Q: What does BEEF-vdW give for zirconium-site scandium (site 4 of 6) in IrZr10Sb5 in C2 (sublattice concentration 1/20)?
A: The substitutional energy is -0.08 eV.

Q: What does HSE06 hybrid DFT give for a (100)-oriented slab of Ag2Au8Sc (thickness t ≈ 14 Å (ordered-cell indices), Zn substitution at the outermost Ag sites)?
A: The vacuum work function is 4.25 eV.